First-principles data

compound; space group; method; remark; result
ZrRhP; F-43m; DFT-PBEsol; -; "directionally averaged hole effective mass (harmonic mean) 0.387 m0; VRH shear modulus G 62.08 GPa; isotropic Young's modulus in the Voigt–Reuss–Hill (VRH) scheme 166.6 GPa; C11 237.6 GPa; C12 144.0 GPa"
BaZnSbH; P3m1, trigonal; DFT-r2SCAN; -; directionally averaged hole effective mass (harmonic mean) 0.228 m0
Mg3Zn3S2TeSe3; Cm, monoclinic; DFT-r2SCAN; doubtful; directionally averaged hole effective mass (harmonic mean) 0.583 m0
PbZn3TeSSe2; Cm; OFR2; -; directionally averaged hole effective mass (harmonic mean) 0.701 m0